First-principles data

## rhombohedral BN, sheet, 3-layer stack
LDA results
harmonic mean of the directional hole effective masses: 1.101 m₀